r²SCAN-D4/SMD//B3LYP-D4 gives HF-mediated Si–N bond breaking with H₃O⁺ participation in the Si(OH)₃-NHSi(OH)₃ cluster model of SiN_x in aqueous media (3 further explicit waters, etchant at 1 mol/L, its parts already together, associative path) (remark: this method missed its lab check; in ωB97M-V/SMD it lies below a neighboring minimum, so is no barrier from that side) a Gibbs energy of the first transition state relative to the separated reactants (Si-F forms and 2 H transfers, 25 °C) of 15.4 kJ/mol.
GGA-PBEsol gives a free-standing 1.2 nm thick (110) film of CoAl (Pm-3m) (6 atomic layers, with 8.9 F atoms/nm² adsorbed in an ordered layer on the top face, 300 K, current along [001]) (remark: not checked against measurements) a ballistic conductance per width (Fermi level shifted by -0.2 eV) of 12.1 G₀/nm, a ballistic conductance per width (Fermi level shifted by -0.1 eV) of 10.9 G₀/nm, a ballistic conductance per width (Fermi level shifted by +0.1 eV) of 7.81 G₀/nm and a ballistic conductance per width (Fermi level shifted by +0.2 eV) of 7.08 G₀/nm.
transition-state theory on HSE06-D3(BJ)//r²SCAN+rVV10 predicts that the reaction O-H* + GaMe3 → O-GaMe2* + CH4 (GaMe3 = trimethylgallium) on amorphous Al$_2$O$_3$ with 7.2 OH per 100 Å² of surface (at a gas pressure of 10 Pa, in a 1.11 nm² simulation cell) (remark: r2SCAN+rVV10 missed its lab check on sticking probabilities; includes a surface proton's move; one patch of a glass that a learned potential made; the slab has a lower form) has a log10 of the net rate per site in s⁻¹, ignoring competing reactions (150 °C) of 4.4, a log10 of the net rate per site in s⁻¹, ignoring competing reactions (250 °C) of 4.3, a log10 of the net rate per site in s⁻¹, ignoring competing reactions (350 °C) of 4.2 and a log10 of the net rate per site in s⁻¹, ignoring competing reactions (450 °C) of 4.0.
LDA on r²SCAN+rVV10 geometries predicts that a ferroelectric Pca2_1 Hf$_{0.5}$Zr$_{0.5}$O$_2$(001) film sandwiched between Mo(110) electrodes under short-circuit conditions (bcc molybdenum constrained to the film's in-plane cell, ordered alloy 8 cationic layers thick, one domain, sharp interfaces, 1/6 surplus oxygen per outer-layer cation on the top-electrode side, polarization defined against cubic fluorite and pointing away from that side) (remark: not checked against measurements; includes any change in the interface's reconstruction) has an energy change from the stoichiometric interface (relative to O2 at 0 K, uncorrected) of -4.38 eV per O added.
RPBE//rev-vdW-DF2 gives SiH$_3$OC(CH$_3$)(CHC(CH$_3$)(O))(a) → SiH$_2$OC(CH$_3$)(CHC(CH$_3$)(O))(a) + H(a) on nickel(111) (remark: not checked against measurements; a lower, chelated state may have been missed) a reaction energy (each species adsorbed separately) of -0.87 eV.
GGA-PBEsol predicts that rutile TiO$_2$ codoped with 2 P_Ti and 2 N_O per 8 f.u. (most stable of the configurations considered, sp. gr. C2, a ≤ b (ideal rutile axes), single domain at 0 K, cell fixed at its stress-free shape and volume) (remark: the same calculation in r2SCAN+rVV10 missed its lab check; the rutile cell is partly reconstructed; undoped rutile TiO2 comes out much too soft) has a mean static permittivity of 27.6, a static permittivity along a of 17.8, a static permittivity along b of 17.8 and a static permittivity along c of 47.2.
transition-state theory on r²SCAN+rVV10 predicts that the etch step HF(g) → F (on 3 Cu) + H (on 3 Cu) (HF breaking its H-F bond) on pristine Cu(111) surface (simulation cell with a 0.88 nm² cross-section parallel to the surface) (remark: not checked against measurements) has a log10 of the rate of crossing the barrier in s⁻¹ (from the gas at 1 Torr, per free site, 25 °C) of -3.8, a log10 of the rate of crossing the barrier in s⁻¹ (from the gas at 1 Torr, per free site, 250 °C) of -0.5, a log10 of the rate of crossing the barrier in s⁻¹ (from the gas at 1 Torr, per free site, 600 °C) of 1.4, a log10 of the rate constant of crossing the barrier in s⁻¹ (from the adsorbed state, 25 °C) of 1.1 and a log10 of the rate constant of crossing the barrier in s⁻¹ (from the adsorbed state, 250 °C) of 5.6.
rev-vdW-DF2 predicts that C interstitial inside the layer of free-standing monolayer 2H-MoSe$_2$ (remark: the same atoms are lower as another defect; not checked against measurements) has a formation energy when neutral (from graphite) of 3.55 eV.